Within TASK on r2SCAN geometries, F-43m InSb containing 9.0×10²⁰ cm⁻³ of Si_Sb defects (6.25% of Sb sites) (periodic impurity array (q = 0), undoped r2SCAN+rVV10 latt. params., w/o SOC) (remark: not checked against measurements) is found to have a dopant-induced VB edge shift (host-core reference) of 0.085 eV, a retained spectral weight at the valence band maximum (VBM) of 99 %, a Si character of the VBM of 3.0 %, a dopant-induced CB edge shift (host-core reference) of 0.105 eV, a conduction-band-edge spectral weight after doping of 99 % and a CBM weight on Si of 2.8 %.
GaAlAs2 (space group P-4m2) in which Si replaces 6.25% of the Al atoms (6.8×10²⁰ cm⁻³) (ordered alloy, periodic dopants in charge state q = 0, undoped lattice parameters from r2SCAN, w/o SOC) was studied in DFT-r2SCAN (remark: not checked against measurements), where its dopant-induced VB edge shift (host-core reference) equals -0.043 eV, its retained spectral weight at the valence band maximum (VBM) equals 99 %, its Si character of the VBM equals 0.4 %, its dopant-induced CB edge shift (host-core reference) equals -0.058 eV, its conduction-band-edge spectral weight after doping equals 96 % and its CBM weight on Si equals 1.3 %.
Sb-doped 2H-WS2 (P63/mmc, 6.25% of S sites substituted, 2.3×10²¹ cm⁻³) (neutral dopants periodically arranged in the layered bulk, cell fixed to the undoped r2SCAN+rVV10 one, spin-orbit interaction omitted) was studied in HSE06 on r2SCAN+rVV10 geometries (remark: not checked against measurements; its carriers are neither clearly free nor bound), where its dopant-induced VB edge shift (host-core reference) equals 0.247 eV, its retained spectral weight at the valence band maximum (VBM) equals 93 %, its Sb character of the VBM equals 4.8 %, its dopant-induced CB edge shift (host-core reference) equals 0.003 eV, its conduction-band-edge spectral weight after doping equals 92 % and its CBM weight on Sb equals 4.1 %.
Within LAK on r2SCAN geometries, F-43m InP containing 3.1×10²⁰ cm⁻³ of N_P defects (1.56% of P sites) (periodic impurity array (q = 0), undoped r2SCAN+rVV10 latt. params., w/o SOC) (remark: not checked against measurements) is found to have a dopant-induced VB edge shift (host-core reference) of -0.010 eV, a retained spectral weight at the valence band maximum (VBM) of 98 %, a N character of the VBM of 0.6 %, a dopant-induced CB edge shift (host-core reference) of -0.360 eV, a conduction-band-edge spectral weight after doping of 57 % and a CBM weight on N of 5.0 %.
GaAlAs2 (space group P-4m2) in which O replaces 3.12% of the As atoms (6.8×10²⁰ cm⁻³) (ordered alloy host, neutral periodic dopants, undoped r2SCAN lattice kept, Wyckoff site symmetry m, no SOC) was studied in DFT-r2SCAN (remark: not checked against measurements; another form is close in energy, and other methods may prefer it), where its dopant-induced VB edge shift (host-core reference) equals -0.077 eV, its retained spectral weight at the valence band maximum (VBM) equals 89 %, its O character of the VBM equals 1.0 % and its VBM spin splitting (minority − majority) equals 0.014 eV.
Within LAK on r2SCAN geometries, Se-doped In2O3 (Ia-3, 9.5×10²⁰ cm⁻³, 3.12% of In sites substituted) (neutral impurity under periodic boundary conditions, site surrounded by 6 O, site-symmetry group 1, cell held at the undoped r2SCAN lattice, without spin-orbit coupling) (remark: not checked against measurements; another form is close in energy, and other methods may prefer it) is found to have a dopant-induced VB edge shift (host-core reference) of -0.023 eV, a retained spectral weight at the valence band maximum (VBM) of 86 %, a Se character of the VBM of 0.1 %, a dopant-induced CB edge shift (host-core reference) of 0.166 eV, a conduction-band-edge spectral weight after doping of 82 % and a CBM weight on Se of 3.3 %.
Ge (Fd-3m) with S on 1.56% of the Ge sites (6.8×10²⁰ cm⁻³) (periodic array of neutral dopants, at the undoped r2SCAN lattice, no spin-orbit coupling, conduction band edge taken at L) was studied in TASK on r2SCAN geometries (remark: not checked against measurements; its carriers are neither clearly free nor bound), where its dopant-induced VB edge shift (host-core reference) equals -0.122 eV, its retained spectral weight at the valence band maximum (VBM) equals 95 %, its S character of the VBM equals 1.8 %, its dopant-induced CB edge shift (host-core reference) equals -0.143 eV, its conduction-band-edge spectral weight after doping equals 92 % and its CBM weight on S equals 2.3 %.
Within LAK on r2SCAN geometries, C-doped GaP (F-43m, 6.25% of P sites substituted, 1.5×10²¹ cm⁻³) (neutral dopants in a periodic supercell, undoped r2SCAN lattice parameters, without SOC) (remark: not checked against measurements) is found to have a dopant-induced VB edge shift (host-core reference) of 0.088 eV, a retained spectral weight at the valence band maximum (VBM) of 98 %, a C character of the VBM of 4.6 %, a dopant-induced CB edge shift (host-core reference) of 0.093 eV, a conduction-band-edge spectral weight after doping of 96 % and a CBM weight on C of 0.9 %.
Within DFT-r2SCAN, 4H-SiC (P63mc) with O on 6.25% of the C sites (3.0×10²¹ cm⁻³) (periodic array of neutral dopants, site beside 4 Si (hexagonal), at the undoped r2SCAN lattice, site symmetry m, no spin-orbit coupling) (remark: not checked against measurements; the structure may be peculiar to so small a cell; another form is close in energy, and other methods may prefer it) is found to have a dopant-induced VB edge shift (host-core reference) of -0.185 eV, a retained spectral weight at the valence band maximum (VBM) of 82 % and an O character of the VBM of 1.0 %.
Within LAK on r2SCAN geometries, Si-doped GaSb (F-43m, 6.25% of Ga sites substituted, 1.1×10²¹ cm⁻³) (periodic impurity array (q = 0), undoped r2SCAN+rVV10 latt. params., w/o SOC) (remark: not checked against measurements) is found to have a dopant-induced VB edge shift (host-core reference) of -0.099 eV, a retained spectral weight at the valence band maximum (VBM) of 98 %, a Si character of the VBM of 0.7 %, a dopant-induced CB edge shift (host-core reference) of -0.194 eV, a conduction-band-edge spectral weight after doping of 91 % and a CBM weight on Si of 5.2 %.
F-43m ZnTe containing 5.6×10²⁰ cm⁻³ of Sb_Te defects (3.12% of Te sites) (periodic impurity array (q = 0), undoped r2SCAN+rVV10 latt. params., w/o SOC) was studied in TASK on r2SCAN geometries (remark: not checked against measurements), where its dopant-induced VB edge shift (host-core reference) equals 0.160 eV, its retained spectral weight at the valence band maximum (VBM) equals 86 %, its Sb character of the VBM equals 12 %, its dopant-induced CB edge shift (host-core reference) equals 0.047 eV, its conduction-band-edge spectral weight after doping equals 96 % and its CBM weight on Sb equals 0.8 %.
Within TASK on r2SCAN geometries, C-doped BP (F-43m, 6.25% of P sites substituted, 2.7×10²¹ cm⁻³) (neutral dopants in a periodic supercell, undoped r2SCAN lattice parameters, without SOC) (remark: not checked against measurements) is found to have a dopant-induced VB edge shift (host-core reference) of 0.183 eV, a retained spectral weight at the valence band maximum (VBM) of 97 %, a C character of the VBM of 4.2 %, a dopant-induced CB edge shift (host-core reference) of 0.199 eV, a conduction-band-edge spectral weight after doping of 99 % and a CBM weight on C of 0.7 %.
C-doped AlN (P63mc, 6.25% of Al sites substituted, 3.0×10²¹ cm⁻³) (neutral-dopant supercell, cell held at the pristine r2SCAN lattice, mirror-only site symmetry, spin-orbit coupling omitted) was studied in LAK on r2SCAN geometries (remark: not checked against measurements), where its dopant-induced VB edge shift (host-core reference) equals -0.037 eV, its retained spectral weight at the valence band maximum (VBM) equals 70 %, its C character of the VBM equals 0.9 %, its VBM spin splitting (minority − majority) equals 0.023 eV, its dopant-induced CB edge shift (host-core reference) equals -0.357 eV and its conduction-band-edge spectral weight after doping equals 59 %.
Within TASK on r2SCAN geometries, H-doped MgZnO2 (Pmc2₁), 6.25% H_O, 2.6×10²¹ cm⁻³ (ordered alloy, periodic array of neutral dopants, site beside 2 Mg and 2 Zn, at the undoped r2SCAN lattice, site symmetry m, no spin-orbit coupling) (remark: not checked against measurements; another form is close in energy, and other methods may prefer it) is found to have a dopant-induced VB edge shift (host-core reference) of -0.145 eV, a retained spectral weight at the valence band maximum (VBM) of 80 %, a H character of the VBM of 0.0 %, a dopant-induced CB edge shift (host-core reference) of 0.237 eV, a conduction-band-edge spectral weight after doping of 92 % and a CBM weight on H of 5.0 %.
Within HSE06 on r2SCAN geometries, substitutionally Sb-doped Zn2SnO4 (P4122) (6.25% of Zn sites, 1.5×10²¹ cm⁻³) (neutral impurity under periodic boundary conditions, site surrounded by 4 O, site-symmetry group 2, cell held at the undoped r2SCAN lattice, without spin-orbit coupling) (remark: not checked against measurements) is found to have a dopant-induced VB edge shift (host-core reference) of -0.061 eV, a retained spectral weight at the valence band maximum (VBM) of 95 %, a Sb character of the VBM of 0.1 %, a dopant-induced CB edge shift (host-core reference) of 0.377 eV, a conduction-band-edge spectral weight after doping of 66 % and a CBM weight on Sb of 9.1 %.
2H-WSe2 (P63/mmc) with Br on 1% of the Se sites (3.2×10²⁰ cm⁻³) (bulk layered crystal, periodic array of neutral dopants, at the undoped r2SCAN+rVV10 lattice, no spin-orbit coupling) was studied in TASK on r2SCAN+rVV10 geometries (remark: not checked against measurements; its carriers are neither clearly free nor bound), where its dopant-induced VB edge shift (host-core reference) equals -0.015 eV, its retained spectral weight at the valence band maximum (VBM) equals 99 %, its Br character of the VBM equals 0.1 % and its VBM spin splitting (minority − majority) equals 0.010 eV.